DFT results

outward diffusion of H at the Si/Ti-terminated Ti5Si3(0001) surface (the most weakly bound atom of an adsorbed layer of 10.4 H atoms/nm² (5 per cell), with the others left on the surface, from its most stable site 2.15 to 4.3 Å deep to that up to 2.15 Å deep) was studied in rev-vdW-DF2 (remark: not checked against measurements), where its overall barrier (without zero-point energy) equals 0.34 eV, its zero-point correction to the barrier equals 0.05 eV and its rate prefactor (300 °C) equals 7e+12 s⁻¹. The ligand transfer Cl* + Al(CH3)3 → CH3* + AlCl(CH3)2, which hands CH3 to a top Cu atom (originally bonded to 3 Cl) on CuCl (110) surface (1.60 nm² surface cell) was studied in RPBE//r2SCAN+rVV10 (remark: r2SCAN+rVV10 missed its lab check on barriers; a more strongly bound state lies off this path; no saddle was found; the product has a lower form; the whole slab distorted, so it may not be the real surface), where its overall barrier (largest rise from any state to a later one, desorption included) equals 0.28 eV. inward migration of atomic hydrogen at the (101̄1) surface of ruthenium (hydrogen at 1.5 atoms per nm², moving from its lowest energy minimum at depths up to 2.15 Å to its lowest at depths of 2.15 to 4.3 Å) was studied in r2SCAN+rVV10 on rescaled rev-vdW-DF2 geometries (remark: the same calculation in rev-vdW-DF2 missed its lab check), where its overall barrier (without zero-point energy) equals 0.39 eV. Within rev-vdW-DF2, H out-diffusion at Al-terminated NiAl(100) (1.5 H atoms/nm², from the most stable subsurface site within 2.15 Å of the surface to the most stable surface site) (remark: not checked against measurements) is found to have an overall barrier (without zero-point energy) of 0.09 eV, a zero-point correction to the barrier of -0.02 eV and a rate prefactor (300 °C) of 8.8e+12 s⁻¹. Within RPBE//r2SCAN+rVV10, the reaction O-WF5* + N2H4 → O-WF4(NHNH2)* + HF (co-reactant's ligand exchange; following O-H* + WF6 → O-WF5* + HF; the grafted W is bonded to one O of the surface) on hydroxylated α-cristobalite SiO₂(101) with 4.9 single silanols per nm² (1.63 nm² surface cell) (remark: r2SCAN+rVV10 missed its lab check on barriers; a higher saddle may lie on the way; a lower path may exist; the path ends above the lowest product, and the step's own rise may be far lower) is found to have an overall barrier (largest rise from any state to a later one, desorption included) of 2.09 eV. outward O diffusion at the (0001) facet of ferromagnetic Co (4.2 oxygen adatoms per square nanometer (2 per cell), all left on the surface but the most weakly bound, which reaches its best buried site no deeper than 2.15 Å from its best site 2.15 to 4.3 Å down) was studied in rev-vdW-DF2 (remark: not checked against measurements; a lower route may have been missed), where its overall barrier (without zero-point energy) equals 1.40 eV, its zero-point correction to the barrier equals -0.01 eV and its rate prefactor (300 °C) equals 6.3e+12 s⁻¹. outward migration of nitrogen at the Rh(211) stepped surface (9.9 nitrogen adatoms per square nanometer (7 per cell), all left on the surface but the most weakly bound, which reaches its best buried site no deeper than 2.15 Å from its best site 2.15 to 4.3 Å down) was studied in RPBE on rescaled rev-vdW-DF2 geometries (remark: not checked against measurements; metastable, as a structure with another adatom moved lies lower; a whole plane shifted sideways, so it may depend on the slab's size), where its overall barrier (without zero-point energy) equals 0.79 eV. out-diffusion of F at the tetragonal MoSi₂(112) surface with Si termination (8 F* per cell, areal density 9.7 nm⁻², weakest-binding F emerging from its minimum-energy site ≤ 2.15 Å deep to its minimum-energy surface site, other F* staying adsorbed) was studied in RPBE on rescaled rev-vdW-DF2 geometries (remark: not checked against measurements; a whole plane shifted sideways, so it may depend on the slab's size; a lower route may have been missed), where its overall barrier (without zero-point energy) equals 0.58 eV. Within BEEF-vdW on rescaled rev-vdW-DF2 geometries, inward hopping of O atoms at the RuAl(110) surface with Al/Ru termination (O overlayer of areal density 5.3 nm⁻² (4 atoms per cell), most weakly held atom penetrating from its optimal site on the surface to its optimal site no more than 2.15 Å beneath it, remainder left adsorbed) (remark: not checked against measurements) is found to have an overall barrier (without zero-point energy) of 1.69 eV. Within r2SCAN+rVV10, the etch step *Ga + *AsH2 + HCl(g) → *Ga-Cl + AsH3(g) (HCl turning AsH2 into AsH3; once the site has reacted with 2 HCl) on GaAs(110) (clean surface) (1.35 nm² surface cell) (remark: not checked against measurements; a better way to the gas may need less; a lower path may exist) is found to have an overall barrier (largest rise from any state to a later one, desorption included) of 1.19 eV. Within rev-vdW-DF2//r2SCAN+rVV10, the etch step *OH + *OH → *O + H2O(g) (H2O forming from OH and a neighbouring OH; once the site has reacted with 2 HBr) on pristine amorphous HfO₂ surface (1.19 nm² surface cell) (remark: not checked against measurements; a higher saddle may lie on the way; one patch of a glass that a learned potential made; the initial surface may have a lower form) is found to have an overall barrier (largest rise from any state to a later one, desorption included) of 1.57 eV. The ligand transfer F* + SnCl4 → Cl* + SnFCl3, which hands Cl to a top Zn atom (originally bonded to 5 F) on ZnF₂ (110) surface (1.65 nm² surface cell) was studied in ωB97M-V//r2SCAN+rVV10 (remark: r2SCAN+rVV10 missed its lab check on barriers; a higher saddle may lie on the way; the product has a lower form), where its overall barrier (largest rise from any state to a later one, desorption included) equals 2.29 eV. The reaction O-H* + AlEt3 → O-AlEt2* + C2H6 (first ligand exchange) on hydroxylated monoclinic ZrO2(001), with 7.5 bridging OH per nm² (1.07 nm² cell) was studied in HSE06-D3(BJ)//r2SCAN+rVV10 (remark: r2SCAN+rVV10 missed its lab check on barriers; the path ends above the lowest product, and the step's own rise may be far lower), where its overall barrier (largest rise from any state to a later one, desorption included) equals 0.37 eV. H migration toward the Ni/Si-terminated (010) face of NiSi from just beneath it (lattice axes b < a < c, H coverage 10.4 nm⁻² (6 atoms per cell), most weakly bound adatom moved from its most stable site up to 2.15 Å deep to its most stable surface site, other adatoms remaining on the surface) was studied in rev-vdW-DF2 (remark: not checked against measurements), where its overall barrier (without zero-point energy) equals 0.19 eV, its zero-point correction to the barrier equals 0.02 eV and its rate prefactor (300 °C) equals 8.8e+12 s⁻¹. inward hopping of O atoms at the RhAl(110) surface with Al/Rh termination (starting at the energetically preferred surface site and ending at the preferred site in the first 2.15 Å below the surface, 1.3 O atoms/nm²) was studied in RPBE on rescaled rev-vdW-DF2 geometries (remark: not checked against measurements), where its overall barrier (without zero-point energy) equals 3.43 eV. Within HSE06-D3(BJ)//r2SCAN+rVV10, the reaction O-Y(MeCp)2* + H2O → O-Y(MeCp)(OH)* + MeCpH (co-reactant's ligand exchange; following O-H* + Y(MeCp)3 → O-Y(MeCp)2* + MeCpH; the grafted Y is bonded to one O and one OH of the surface) on hydroxylated bixbyite Y2O3(111), with 3.1 bridging OH per nm² (1.94 nm² cell) (remark: r2SCAN+rVV10 missed its lab check on barriers; the barrier may be largely the molecule's release from another site; the path ends above the lowest product, and the step's own rise may be far lower) is found to have an overall barrier (largest rise from any state to a later one, desorption included) of 1.46 eV. Within ωB97M-V//r2SCAN+rVV10, the ligand transfer F* + HI → I* + HF, which hands I to a top Zn atom (originally bonded to 4 F and 1 O) on fluorinated wz-ZnO(101̄0), 11.9 F nm⁻² (1.34 nm² surface cell) (remark: r2SCAN+rVV10 missed its lab check on barriers; a more strongly bound state lies off this path; the surface is metastable, as it has a lower form) is found to have an overall barrier (largest rise from any state to a later one, desorption included) of 0.20 eV. The ligand transfer F* + SiCl3(CH3) → Cl* + SiFCl2(CH3), which hands Cl to a top Al atom (originally bonded to 5 F) on fivefold-coordinated site on the α-AlF₃ (011̄2) surface (1.92 nm² surface cell) was studied in RPBE//r2SCAN+rVV10 (remark: r2SCAN+rVV10 missed its lab check on barriers; a more strongly bound state lies off this path; the ligand ends on another atom), where its overall barrier (largest rise from any state to a later one, desorption included) equals 1.05 eV. Within rev-vdW-DF2//r2SCAN+rVV10, the reaction Si-H* + Ta(NtBu)(NEt2)3 → Si-Ta(NtBu)(NEt2)2* + HNEt2 (ligand exchange on a hydrogen-ended surface) on H-terminated Si(100)-(2×1) with one H per dimer atom (1.18 nm² supercell) (remark: not checked against measurements) is found to have an overall barrier (largest rise from any state to a later one, desorption included) of 0.90 eV. Within rev-vdW-DF2, penetration of atomic oxygen into the silicon-terminated (101̄2) surface of TaSi₂ (O overlayer of areal density 9.8 nm⁻² (10 atoms per cell), most weakly held atom penetrating from its optimal site on the surface to its optimal site no more than 2.15 Å beneath it, remainder left adsorbed) (remark: not checked against measurements; metastable, as a structure with one of the layer's atoms under the surface lies lower; a whole plane shifted sideways, so it may depend on the slab's size) is found to have an overall barrier (without zero-point energy) of 2.26 eV, a zero-point correction to the barrier of -0.04 eV and a rate prefactor (300 °C) of 7.9e+12 s⁻¹. The etch step *WOCl2 + *Cl → WOCl3(g) (the W is an adatom, and takes Cl from the terrace) on W(110) with a terrace Cl coverage of 5.3 nm⁻² (1.13 nm² surface cell) was studied in RPBE//r2SCAN+rVV10 (remark: not checked against measurements; a higher saddle may lie on the way; the open-shell product is less sure; the saddle may be that of another motion), where its overall barrier (largest rise from any state to a later one, desorption included) equals 2.59 eV. Within RPBE on rescaled rev-vdW-DF2 geometries, inward migration of atomic fluorine at the (110) surface of niobium (starting at the energetically preferred surface site and ending at the preferred site in the first 2.15 Å below the surface, 1.6 F atoms/nm²) (remark: not checked against measurements) is found to have an overall barrier (without zero-point energy) of 4.02 eV. The ligand transfer F* + Zn(CH3)2 → CH3* + ZnF(CH3), which hands CH3 to a top Al atom (originally bonded to 2 O and 2 F) on F-terminated α-Al₂O₃(0001) (10.2 F/nm²) (1.37 nm² surface cell) was studied in HSE06-D3(BJ)//r2SCAN+rVV10 (remark: r2SCAN+rVV10 missed its lab check on barriers; a more strongly bound state lies off this path; the starting site has a lower form), where its overall barrier (largest rise from any state to a later one, desorption included) equals 1.16 eV. The reaction O-H* + Ta(NMe2)5 → O-Ta(NMe2)4* + HNMe2 (first ligand exchange) on OH-terminated anatase TiO₂(001) with 4.7 terminal OH groups per nm² (1.28 nm² surface cell) was studied in rev-vdW-DF2//r2SCAN+rVV10 (remark: r2SCAN+rVV10 missed its lab check on barriers; no saddle was found; the barrier from the intact adsorbed state is unknown), where its overall barrier (largest rise from any state to a later one, desorption included) equals 0.67 eV. The reaction N-H* + Cu(hfac)2 → N-Cu(hfac)* + Hhfac (first ligand exchange) on β-Si₃N₄(0001) substrate with reactive-site densities of 6.0 NH₂/nm² and 6.0 NH/nm² (1.50 nm² surface cell) was studied in HSE06-D3(BJ)//r2SCAN+rVV10 (remark: r2SCAN+rVV10 missed its lab check on barriers; the path ends above the lowest product, and the step's own rise may be far lower), where its overall barrier (largest rise from any state to a later one, desorption included) equals 1.96 eV. The etch step *Ga + *SbH2 + HBr(g) → *Ga-Br + SbH3(g) (HBr turning SbH2 into SbH3; once the site has reacted with 2 HBr) on GaSb(110) (clean surface) (1.58 nm² surface cell) was studied in rev-vdW-DF2//r2SCAN+rVV10 (remark: not checked against measurements; a better way to the gas may need less; a higher saddle may lie on the way; the barrier may be largely the molecule's release from another site; the saddle covers only a later part of the step), where its overall barrier (largest rise from any state to a later one, desorption included) equals 0.92 eV.